AlAs, V_Al, total magnetization (μB): 2 for q = -1, 1 for q = -2 | r2SCAN meta-GGA (remark: the spin is unsure; other motions may carry the capture; such barriers missed their lab check, and real ones can be far lower) | Marcus barrier for hole capture in charge state -2: 0.61 eV
a-GaZnO (Ga:Zn = 2:1), Zn atom (bonded to 4 O; 3.96 Å from the defect) at an O vacancy holding one H (charge -1; as H on metal; the missing O was bonded to 2 Ga and 1 Zn; nearest metals Ga at 1.8 Å, Ga at 1.9 Å, Ga at 3.1 Å, Ga at 3.1 Å and Zn at 3.3 Å) | LAK on r²SCAN geometries (remark: such values missed their lab check; a learned potential made the glass; metals trap two of the electrons) | ⁶⁷Zn quadrupole coupling C_Q (eQV_zz/h): 11.6 MHz
isolated palladium adatom supported on monolayer hexagonal BN | transition-state theory on r²SCAN+rVV10 (remark: this method missed its lab check on barriers) | hopping rate per path in the easiest direction at 25 °C: 5.4e+08 s⁻¹ | hopping rate per path in the easiest direction at 100 °C: 2.6e+09 s⁻¹ | hopping rate per path in the easiest direction at 250 °C: 1.6e+10 s⁻¹ | hopping rate per path in the easiest direction at 400 °C: 4.3e+10 s⁻¹
In-Ga-Zn oxide (amorphous, 1:1:2 metal atomic ratio), Zn atom (bonded to 4 O; 3.85 Å from the defect) at interstitial H (charge -1; as H on metal; nearest metals Zn at 1.6 Å, In at 1.9 Å, Ga at 2.5 Å, Ga at 3.0 Å and Ga at 3.4 Å) | LAK on r²SCAN geometries (remark: such values missed their lab check; a learned potential made the glass; usually not the lowest form at this charge; includes a lasting rearrangement of the glass) | ⁶⁷Zn quadrupole coupling C_Q (eQV_zz/h): 21.7 MHz
clean (110) surface of In0.5Ga0.5As, surface As atom (bonded to 2 Ga and In, and to Si of the adsorbate; 0.5 Å below the adsorbate-free surface's top heavy atom) beside reacted SiCl4 (split into Cl3Si (on As) and Cl (on Ga)), surface coverage 0.69 nm⁻² | PBEsol ΔSCF on r²SCAN+rVV10 geometries (remark: its lab check passed, but had no case like this; the alloy is an ordered stand-in; its calibration, in a metal, may not carry over; other products may be lower) | As 3d5/2 core-level binding energy (CLBE, from the surface's pre-adsorption vacuum level, aligned to one measured peak): 46.15 eV
gaseous NiMe2(tmeda)⁻, doublet, in loosely held pieces, anion of: dimethyl(tetramethylethylenediamine)nickel | ωB97X-D3(BJ) | zero-point vibrational energy (ZPVE): 7.955 eV
Ir(EtCp)(cod) adsorbed on Ir(211) precovered with 7.7 O per nm², 1.82 nm² cell, cod: 1,5-cyclooctadiene | RPBE//rev-vdW-DF2 (remark: the same calculation in rev-vdW-DF2 missed its lab check on clean surfaces; an adsorbate's ring lies on the surface, and has nearly left its metal; it binds differently on the clean surface) | weakening of adsorption relative to the clean surface (positive if weaker): 0.24 eV
amorphous In-Zn oxide (In:Zn = 2:1), Zn atom (neighbours O at 1.91, 1.93, 1.96 and 2.18 Å; nearest metal Zn at 2.93 Å), defect-free, quenched sample 5 | r2SCAN meta-GGA (remark: not checked against measurements; a learned potential made the glass) | Zn 1s BE shift (initial state only) vs. mean Zn BE of the defect-free film: -0.06 eV
the reaction Ru(cymene)(tmm)* → Ru(tmm)* + cymene* on Ru(0001) precovered with 5.0 H per nm², 1.59 nm² cell, cymene: p-cymene, tmm: trimethylenemethane | harmonic transition-state theory on optB88-vdW//rev-vdW-DF2 (remark: the same calculation in rev-vdW-DF2 missed its lab check on clean surfaces' barriers; the search may have missed a lower arrangement of the layer; any barrier to entering the layer is left out; the saddle is mainly another motion than the bond's breaking; may be too fast, as any rise to the separated fragments isn't counted) | decadic logarithm of the reactive sticking coefficient at 300 °C in the absence of blocking by the layer: -0.1
clean (111) surface of palladium, surface Pd atom (bonded to 9 Pd, and to N of the adsorbate; 0.1 Å above the adsorbate-free surface's top heavy atom) beside intact adsorbed pyridine, surface coverage 0.95 nm⁻² | r²SCAN ΔSCF on r²SCAN+rVV10 geometries (remark: its lab check passed, but had no case like this) | Pd 3d5/2 BE (vs. EF, one-point calibration to experiment): 335.27 eV | Pd 3d5/2 binding energy shift relative to the substrate peak: 0.18 eV | Pd 3d5/2 initial-state shift vs. the substrate line: -0.01 eV | Pd 3d5/2 final-state shift vs. the substrate line: 0.19 eV
As at the coincidence interface of Cu(111) with Ru(0001), substituting on the most open Cu site, one solute atom per 0.72 nm², matched at 13:12 surface cells, rotated by 16.1°, Ru strained by -2.7% and -2.7% | r2SCAN meta-GGA (remark: not checked against measurements; an idealized interface, with no sites tried inside the Ru) | segregation energy from substitutional solution in bulk copper (negative when the solute is bound): -0.42 eV
HfOsGe [P-62m] | r2SCAN meta-GGA (remark: not checked against measurements; the lattice has imaginary phonons at 295 K in one or more functionals) | ballistic conductance per unit area across the (0001) plane: 0.754 ×10¹⁵ S/m² | ballistic conductance per unit area across the (10-10) plane: 0.234 ×10¹⁵ S/m² | ballistic conductance per unit area across the (11-20) plane: 0.233 ×10¹⁵ S/m² | ballistic conductance per unit area across the (10-11) plane: 0.657 ×10¹⁵ S/m² | ballistic conductance per area, mean over all planes: 0.468 ×10¹⁵ S/m²
hydroxylated α-Al2O3 (0001) facet with bridge-bonded OH at a surface concentration of 15.3/nm², C atom (in C4H10Ga; bonded to 3 H and C; one of 2 alike) of the adsorbed product of the step O-H* + GaEt3 → O-GaEt2* + C2H6, surface coverage 0.73 nm⁻² | HSE06 ΔSCF on r²SCAN+rVV10 geometries (remark: not checked against measurements; the product may have lower forms) | ΔEB(C 1s) relative to C bound to 3 H and C in the free Ga(C2H5)3 molecule: -1.22 eV
clean (0001) surface of cobalt, C atom (bonded to 2 H, C and S) of intact adsorbed BuSH, surface coverage 1.19 nm⁻² | PBEsol ΔSCF on r²SCAN+rVV10 geometries (remark: its lab check passed, but had no case like this; at best metastable, as a reacted form is lower) | C 1s BE (vs. EF, one-point calibration to experiment): 285.01 eV
clean (110) surface of Ta, reaction AlMe2(OiPr) → AlMe(OiPr)* + Me* (dissociative adsorption), surface cell area 1.23 nm² | r²SCAN+rVV10 (remark: the saddle may be that of another motion) | ZPE correction to the activation barrier, relative to the adsorbed state: -0.02 eV | zero-point vibrational contribution to the energy of the activated complex, relative to the separated reactants: -0.03 eV
m-ZrO2, (C_O–La_Zr) defect complex, charge 0, spin 1/2, on the O site with 4 Zr at a mean 2.21 Å, about C1 symmetry, nucleus: O with 1 C at 1.39 Å and 3 Zr at 2.23 to 2.45 Å, 1.39 Å from the atom with the most spin | DD-PBE0 on HSE06 geometries | isotropic hyperfine parameter a for ¹⁷O: -20.8 MHz | anisotropic part b of the ¹⁷O hyperfine interaction (A∥ = a_iso + 2b): -33.6 MHz | ¹⁷O CQ: -6.70 MHz | atomic spin population (Voronoi partitioning): 0.191 electrons
amorphous SiO_x (x = 1.75) in a supercell of composition Si40O70, reaction Si-O + HBr → Si-Br + H-O of one molecule with one Si-O bond, at one 1.65 Å bond picked for a low transition state, with the attacked Si bonded to 3 O and 1 Si, and the leaving O to 2 Si at an angle of 135° to the bond, with the molecule beside it, before it reacts | r²SCAN+rVV10 (remark: the glass is a bond-switching model) | interatomic distance from the attacked Si center to the leaving-group O: 1.66 angstrom | distance from the molecule-derived Br to the attacked Si site: 3.57 angstrom | distance between the attacking molecule's bromine and the transferring hydrogen: 1.45 angstrom | distance between the leaving O and the transferred H: 2.84 angstrom
dissociation of adsorbed Si3H8 into adsorbed SiH3SiHSiH3 and H on the Br-covered, Si-terminated NbSi2(10-12) surface (6.5 Br nm⁻²), 1.53 nm² surface supercell | rev-vdW-DF2 (remark: this method missed its lab check on clean surfaces' barriers; the surface itself rearranges; the layer rearranges into a higher form than its reference, and a lower one may exist; the barrier may be far too high, as the top wasn't joined to the reactant; getting through the layer probably has a higher barrier; no saddle, as the path falls straight to the products) | maximum energy along the proposed reaction path, relative to the gas-phase reactant: 0.52 eV
saddle-point configuration for an inward O hop at the Si-terminated IrSi(011) surface, axes b < a < c, the most weakly bound atom of an adsorbed layer of 5.1 O atoms/nm² (4 per cell), with the others left on the surface, between its most stable site on the surface and that up to 2.15 Å deep | rev-vdW-DF2 (remark: the layer reconstructs the surface, and other reconstructions may be lower; a whole plane shifted sideways, so it may depend on the slab's size; the saddle leads to a state with another adatom moved) | vertical position of O above the clean surface's outermost atoms: -1.30 angstrom | O–Si nearest-neighbour distance: 1.73 angstrom | O–Ir nearest-neighbour distance: 2.14 angstrom | distance from O to its nearest O neighbor in the adlayer: 2.78 angstrom
gaseous SbCl2(NEtMe)⁻, doublet, anion of: dichloro(ethylmethylamido)antimony | ωB97X-D3(BJ) | zero-point vibrational energy (ZPVE): 3.043 eV
a single Sn adatom at an A step (with a square microfacet) of Os(0001) | transition-state theory on r²SCAN+rVV10 (remark: this method missed its lab check on barriers) | terrace site-to-site jump frequency per path at 25 °C: 1.1e+10 s⁻¹ | terrace site-to-site jump frequency per path at 100 °C: 2.9e+10 s⁻¹
Ta54Al36N10 (amorphous), amorphized by a melt-quench cycle | DFT (PBEsol) (remark: a learned potential made the glass) | mass-to-volume ratio m/V: 11.4 g/cc
GaAlAs2:C (P-4m2, 12.5% of Ga sites, [C] = 1.4×10²¹ cm⁻³), ordered alloy, neutral dopants in a periodic supercell, undoped r2SCAN lattice parameters, without SOC | HSE06 on r²SCAN geometries (remark: not checked against measurements) | calculated Eg (undoped host): 1.824 eV
the reaction CO2* → CO* + O* on Rh(211) precovered with 9.4 CO per nm², 1.07 nm² cell | harmonic transition-state theory on RPBE//rev-vdW-DF2 | log10 of the backward rate constant in site⁻¹ s⁻¹ at 300 °C and unit coverages: 5.0 | decadic logarithm of the reactive sticking coefficient at 300 °C in the absence of blocking by the layer: -25.2